First-principles data

1. AuNbSbTe4 (#38): r²SCAN+rVV10 ρ 7.59 g/cm^3, energy above the convex hull of competing phases 55 meV per atom, cohesive energy 3.59 eV/atom, density of states at the Fermi level 0.32 per eV per atom
2. Co2Pd2Te (#43): DFT (PBEsol) B0 164 GPa
3. AgAu2BiO (#2): r²SCAN+rVV10 calculated Eg 0.0 eV
4. W3N5 (#63): DFT (r2SCAN) calculated Eg 0.0 eV
5. V2GaSn (#187): DFT (r2SCAN) ρ 6.33 g/cm^3, energy above the convex hull of competing phases 165 meV per atom, cohesive energy 3.91 eV/atom, density of states at the Fermi level 0.61 per eV per atom
6. CoMoN2 (#194): DFT (r2SCAN) formation energy per atom -0.4 eV/atom
7. Ti2FeCoSi (#8): DFT (r2SCAN) formation energy per atom -0.5 eV/atom
8. MgSc2WO4N2 (P1), (121) surface: DFT (r2SCAN) surface energy per unit area 1.4 J/m^2
9. BaYGaO4 (Cmcm), no spin: r²SCAN+U formation energy per atom -3.1 eV/atom
10. KClO3 (potassium chlorate(V)) (#115): DFT (r2SCAN) high-frequency dielectric constant ε∞ (r2SCAN) 2.13
11. YScVFe3 (#186): DFT (r2SCAN) calculated Eg 0.0 eV
12. Mo3N4 (#150): DFT (r2SCAN) formation energy per atom -0.5 eV/atom
13. CaPdInGe2 (P4/nmm), no spin: DFT (r2SCAN) calculated Eg 0.0 eV
14. Zr2Nb5WFe11 (P-6m2): DFT (r2SCAN) B0 156 GPa
15. RbSbO3 (Pn-3): DFT (r2SCAN) B0 94 GPa
16. SiAs (silicon monoarsenide) (#227): DD-r²SCANH with spin-orbit coupling excess of the smallest direct bandgap over the fundamental bandgap at the DD-r2SCANH level 0.03 eV
17. (01-12)-oriented Ca3Pm3Tl2ON surface (#160): r²SCAN+rVV10 surface energy per unit area 1.1 J/m^2
18. Zn3NiS5 (Cmc21): r²SCAN+rVV10 formation energy per atom -0.7 eV/atom
19. W2SiO6 (P-1): DFT (r2SCAN) formation energy per atom -2.2 eV/atom
20. Sr2RuH6 (#225): r²SCANh magnetic moment 0.0 μB per atom
21. AuScTe3 (#10): r²SCAN+rVV10 atomic volume 29 Å3/atom
22. Sr8Mo8O23 (#139): DFT (r2SCAN) atomic volume 13 Å3/atom
23. Co3Pt2O7 (#165): DFT (r2SCAN) magnetic moment 0.2 μB per atom
24. Fe2O3·5H2O (#5): r²SCAN+U+rVV10 magnetic moment 0.0 μB per atom